DFT results

Ru2CuAl6 (space group C2/c) by MACE-MPA-0 (machine-learned potential) → average volume per atom 16.7 Å3/atom
Ba<sub>2</sub>MgS<sub>2</sub>Br<sub>2</sub> (space group I4/mmm, tetragonal) by hybrid DFT (HSE06) → ΔH<sub>f</sub> -2.16 eV/atom
Bi<sub>2</sub>Si<sub>2</sub>O<sub>7</sub> (space group C2/m, monoclinic) by DFT-PBEsol → ΔH<sub>f</sub> -2.18 eV/atom
InGa<sub>2</sub>AlSb<sub>4</sub> (space group P-42m, tetragonal) by PBEsol+D3(BJ) (remark: doubtful: the gap is so narrow that the bands may be crossed or inverted) → calculated lowest direct band-gap energy E<sub>dir</sub> 0.031 eV
PbMg<sub>2</sub>Se<sub>2</sub>Te (space group Immm, orthorhombic), ε_[001] = +2.25%, uniaxial by DFT-PBEsol → directionally averaged hole effective mass (harmonic mean) 0.131 m_0, energy difference ΔE with respect to the unstrained lattice 3.179 meV/atom, σ (uniaxial, tension positive) 1.795 GPa
Cu<sub>4</sub>InSn<sub>2</sub>Sb (space group Pmm2, orthorhombic) by DFT-PBEsol (remark: without LO-TO splitting) → highest phonon wavenumber at q = 0 (without LO–TO splitting) 201 cm⁻¹
SbAl4BAs6 (space group P3m1) by OFR2 → ΔH<sub>f</sub> -0.16 eV/atom
K<sub>2</sub>SBr<sub>3</sub>Cl<sub>3</sub> (space group Fmm2, orthorhombic) by DFT-PBEsol → onset energy of strong light absorption (abs. coeff. 10/μm) 2.008 eV, power reflection coefficient at 589 nm 32.68 %, real refractive index (589 nm) 3.483, imaginary refractive index (589 nm) 0.774, real refractive index (193 nm) 1.788, imaginary refractive index (193 nm) 0.172
Au<sub>5</sub>Ag<sub>4</sub>Bi (space group P3m1, trigonal) by DFT (r2SCAN) → ρ 12.80 g/cm^3, average distance from each atom to its closest neighbor 2.762 Å, a 4.529 Å, length of lattice vector c 11.87 Å, average Ag-site bond length (first coordination sphere) 2.969 Å
La<sub>2</sub>Zn<sub>6</sub>SiGe (space group Amm2, orthorhombic) by SG4 (remark: doubtful: it includes the strain energy of another functional's geometry) → ΔH<sub>f</sub> -0.50 eV/atom
Zr5Se4 (space group I4/m), +2% uniaxial strain along [110], other dimensions held by DFT (r2SCAN) → electronic DOS in a window of about ±0.2 eV centered on the Fermi energy 0.639 states/eV per atom, energy difference ΔE with respect to the unstrained lattice 3.255 meV/atom, σ (uniaxial, tension positive) 2.269 GPa
MgAgZn<sub>2</sub>S<sub>4</sub> (space group Ama2, orthorhombic) by DFT (r2SCAN) → Debye temperature derived from elastic moduli 261.9 K
ScNbMnFe (space group F-43m) by DFT-PBEsol → ρ 7.325 g/cm^3, average distance from each atom to its closest neighbor 2.636 Å, a 6.086 Å, mean distance between the scandium site and the 8 closest atoms 2.636 Å
rock-salt InP (space group Fm-3m, cubic), ε_[110] = +1.6%, uniaxial by DFT-PBEsol → calculated E<sub>gap</sub> 0.00 eV [observed: unstrained InP (zinc-blende, F-43m): band gap 1.29 eV]
Ba<sub>2</sub>Os<sub>2</sub>O<sub>7</sub> (space group Fd-3m, cubic) by DFT (r2SCAN) → electronic DOS in a window of about ±0.4 eV centered on the Fermi energy 0.713 states/eV per atom
Rb<sub>2</sub>MnBr<sub>4</sub> (space group Fmmm, orthorhombic) by hybrid DFT (HSE06) → maximum site-projected spin moment 4.513 Bohr magnetons
C<sub>6</sub>H<sub>8</sub>Cl<sub>2</sub>N<sub>2</sub>Pd (space group P2/c, monoclinic), +1% (010) biaxial strain by B3LYP → calculated E<sub>gap</sub> 3.30 eV
W2MoS4Te2 (space group Cm), -2% uniaxial strain along [010] by r²SCAN+D3(BJ) → average volume per atom 20.1 Å3/atom
SnGe4Se5 (space group Immm) by PET-MAD-S 1.6 (machine-learned potential) → average volume per atom 23.4 Å3/atom
Zr<sub>2</sub>Ir<sub>3</sub>CuSi<sub>4</sub> (space group P-4m2, tetragonal) by OFR2 → average volume per atom 15.4 Å3/atom
CuAgHgSnTe<sub>4</sub> (space group I-4, tetragonal), +0.75% (001) biaxial strain by DFT-PBEsol → average volume per atom 31.5 Å3/atom
Ag<sub>7</sub>Ga<sub>2</sub> (space group P-3m1, trigonal), ε_[0001] = -1%, uniaxial by SevenNet-0 (machine-learned potential) → energy difference ΔE with respect to the unstrained lattice 0.336 meV/atom, σ (uniaxial, tension positive) -0.631 GPa
Cd<sub>2</sub>HgMg<sub>2</sub>S<sub>4</sub>Se (space group C2, monoclinic), C2 configuration, 56% heteroatomic pairs by PET-OMAD-S (machine-learned potential) → average volume per atom 19.6 Å3/atom
BaCd<sub>2</sub>P<sub>2</sub> (space group P-3m1, trigonal), +3% (11-20) biaxial strain by DFT (r2SCAN) → average volume per atom 26.9 Å3/atom
IrBiS (space group P2<sub>1</sub>3, cubic), ε_[001] = -1.2%, uniaxial by DFT (r2SCAN) (remark: doubtful) → directionally averaged hole effective mass (harmonic mean) 0.418 m_0
MnCoPtAu<sub>6</sub> (space group Cm, monoclinic) by SevenNet-0 (machine-learned potential) → lowest ω<sub>opt</sub>(Γ) (< 0 if imaginary) 27.12 cm⁻¹
CuMoFe<sub>2</sub>Pt<sub>4</sub> (space group P4/mmm, tetragonal), +0.75% (001) biaxial strain by EAM (force field) → average volume per atom 13.6 Å3/atom
VNi6Si (space group P4/mmm) by DFT-PBEsol → ΔH<sub>f</sub> -0.37 eV/atom
NbZr<sub>2</sub>N (space group Immm, orthorhombic) by DFT-PBEsol → ΔH<sub>f</sub> -0.90 eV/atom
CrB-type NbB, biaxially strained by +2.25% in the (001) plane, cell otherwise fixed by PET-MAD-S 1.6 (machine-learned potential) → energy difference ΔE with respect to the unstrained lattice 21.27 meV/atom, average in-plane stress (σ<sub>xx</sub> + σ<sub>yy</sub>)/2 (tensile > 0) 12.79 GPa
GeSn<sub>3</sub>S<sub>7</sub>Te (space group P3m1, trigonal) by r²SCAN+rVV10 → ΔH<sub>f</sub> -0.40 eV/atom
Ti<sub>3</sub>GeO (space group Cmcm, orthorhombic), with the lattice vectors of Zr<sub>3</sub>GeO by DFT (r2SCAN) → average distance from each atom to its closest neighbor 2.376 Å, mean distance between the titanium site and the 2 closest atoms 2.304 Å